crystal; space group; system; observed; method; result
Be3P2 (triberyllium diphosphide); I41/amd, No. 141; -; -; DFT-r2SCAN; net moment 0.00 μB per atom
B2 Fe1 Rh5 Ti2; P4/mbm, No. 127; -; saturation moment per atom 0.23 μB (5 K, at 7 T); DFT-r2SCAN; net moment 0.37 μB per atom
Al2 Ge1 Se6 Zn1; P-31m, No. 162; -; -; r2SCAN+rVV10; volume 21.3 Å³ per atom
Cu1 Si2; C2/m, No. 12; -; -; DFT-r2SCAN; net moment 0.00 μB per atom
InGe2Sb; I-42d; (001) surface; -; r2SCAN+rVV10; surface energy 0.69 J/m²
Co5AlSi2; R-3m; -; -; DFT-r2SCAN; calculated band gap 0.00 eV
Hf3W2Tc4Zn; P4mm; -; -; DFT-r2SCAN; "shear modulus 111 GPa; Young's modulus 283 GPa"
Ca1 Ru1 Sb2 Te6; Pmc21, No. 26; -; -; r2SCAN+rVV10; "density 6.38 g/cm³; energy above competing phases 91 meV/atom; cohesive energy 3.43 eV/atom; states at Fermi level 0.07 per eV per atom"
RhVS3; P3; -; -; r2SCAN+rVV10; volume 16.6 Å³ per atom
Ni2Be3B; P63/mmc; -; -; the RPA on formation and cohesion (on r2SCAN's orbitals); "formation energy by the RPA -0.26 eV per atom; cohesive energy by the RPA 4.21 eV per atom"
Al8 Fe4 La1; P1, No. 1; -; -; DFT-r2SCAN; "largest atomic moment 2.81 μB; magnetisation 0.00 T; size of the spin polarisation at Fermi level 0.00 %; lead of parallel spins over the best other order -4 meV per magnetic atom"
Ag2HfGeO5; P212121; -; -; DFT-r2SCAN; energy of formation -1.90 eV per atom
ordered Na0.5Li1.5S; P-3m1, No. 164; -; -; DFT-r2SCAN; "density 1.89 g/cm³; energy above competing phases 68 meV/atom; cohesive energy 3.34 eV/atom"
N5 Ni2 Th7 (131); Cmmm, No. 65; spin polarisation off; -; DFT-r2SCAN; surface energy 1.30 J/m²
Bi1 O7 Ru1 Ta1; Imma, No. 74; -; -; r2SCAN+rVV10; "density 7.11 g/cm³; energy above competing phases 161 meV/atom; cohesive energy 5.46 eV/atom; states at Fermi level 0.24 per eV per atom"
Dy2 Eu3 Si3; I4/mcm, No. 140; -; -; DFT-r2SCAN; volume 26.4 Å³ per atom
C2 Nb3; Fddd, No. 70; -; -; PBEsol+DMFT at 600 K with a fixed double counting, paramagnetic; "paramagnet's gap by DMFT 0.0 eV; mass enhancement by DMFT 1.08; electronic heat capacity coefficient γ by DMFT, per formula unit 7.5 mJ/(mol K²); largest instantaneous local moment along one axis by DMFT 1.68 μB; paramagnet's largest lasting local moment along one axis by DMFT 0.10 μB"
Ge2 S6 Te1; P21, No. 4; -; -; r2SCAN+rVV10; "density 3.52 g/cm³; energy above competing phases 44 meV/atom; cohesive energy 3.45 eV/atom"
Ag4 Se1; P4/nmm, No. 129; -; -; r2SCAN+rVV10; calculated band gap 0.00 eV
Cu1 F4 Fe2 O2; P42/mnm, No. 136; -; -; r2SCAN+U+rVV10; volume 10.9 Å³ per atom
Al1 Li5 Se4; P-42m, No. 111; -; -; DFT-r2SCAN; "shear modulus 25 GPa; Young's modulus 61 GPa"
In1 N6 Ta3; C2/m, No. 12; -; -; DFT-r2SCAN; energy of formation -0.97 eV per atom
C4 Sb1 Zr5 (0001); P63/mmc, No. 194; -; -; DFT-r2SCAN; surface energy 1.46 J/m²
Cu2 Fe2 S5 W1; P1, No. 1; -; -; r2SCAN+rVV10; net moment 0.00 μB per atom